| crystal | space group | theory | remark | result |
|---|---|---|---|---|
| CBi2 | P2 | r2SCAN+rVV10 | - | volume 26.1 Å³/atom |
| ScNbF₇ | No. 4 | r2SCAN+rVV10 | - | energy of formation -3.71 eV/atom |
| GaNbO3 | R-3 | r²SCAN | - | density 4.22 g/cm³; energy above competing phases 184 meV/atom; cohesive energy 5.76 eV/atom |
| SrScO | P2/m | PBEsol | the magnetic order is undecided | net moment 0.02 μB/atom |